{"formula": "tetragonal U2N2Te", "sg": "#139", "case": "under +1.8% shear between [100] and [001]", "xc": "LDA", "magnetic moment [μB per atom]": 0.79}
{"formula": "rhombohedral LuCr2AlO6", "sg": "#146", "xc": "HSEsol", "magnetic moment [μB per atom]": 0.60}
{"formula": "orthorhombic Sr3Ir2CrO9", "sg": "#63", "xc": "PBE+U", "magnetic moment [μB per atom]": 0.20}
{"formula": "Zr2VFe3", "sg": "R-3m", "case": "spins parallel", "xc": "OFR2", "magnetic moment [μB per atom]": 0.32}
{"formula": "Co3Pt2PdNi2", "sg": "Pmmm", "case": "+1.2% uniaxial strain along [001]", "xc": "r2SCAN", "magnetic moment [μB per atom]": 1.10}
{"formula": "monoclinic Na2MnF6", "sg": "#12", "case": "fixed Ag2MnF6 cell", "xc": "HSE06", "magnetic moment [μB per atom]": 0.33}
{"formula": "trigonal Na3CrBr6", "sg": "#163", "xc": "r²SCAN+rVV10", "magnetic moment [μB per atom]": 0.30}
{"formula": "hexagonal YCo3Ni2", "sg": "#191", "case": "120° spin structure", "xc": "PBEsol", "magnetic moment [μB per atom]": 0.00}
{"formula": "cubic PuCo2", "sg": "#227", "xc": "PBEsol", "remark": "doubtful", "magnetic moment [μB per atom]": 1.09}
{"formula": "monoclinic HfZr2VN4", "sg": "#8", "case": "+1.5% uniaxial deformation along [100], cell otherwise fixed", "xc": "r2SCAN", "magnetic moment [μB per atom]": 0.00}
{"formula": "orthorhombic MgLi5Mn3Ni3", "sg": "#44", "xc": "r2SCAN", "magnetic moment [μB per atom]": 1.09}
{"formula": "triclinic C30H15IN9", "sg": "#1", "case": "external pressure of 1 GPa", "xc": "vdW-DF2", "remark": "doubtful: the cell isn't fully relaxed", "magnetic moment [μB per atom]": 0.01}
{"formula": "monoclinic Ni5Co2Pt4", "sg": "#8", "case": "fixed Ni5Co2Cu4 cell", "xc": "HSE06", "magnetic moment [μB per atom]": 0.86}
{"formula": "hexagonal Ti3Cu2In3", "sg": "#189", "case": "+1.6% biaxial (0001) strain at constant perpendicular cell length", "xc": "rVV10", "magnetic moment [μB per atom]": 0.06}
{"formula": "tetrataenite (NiFe)", "case": "under +1.12% shear between [001] and [100]", "xc": "PBEsol", "magnetic moment [μB per atom]": 1.58, "experimental value": "unstrained Fe0.5Ni0.5 (alloy, Fm-3m): saturation moment per atom 1.56 μB (single crystal, 300 K, disordered, volume magnetization)"}
{"formula": "Pt2Pd3Ni3", "sg": "Pmmm", "xc": "PBEsol", "magnetic moment [μB per atom]": 0.44}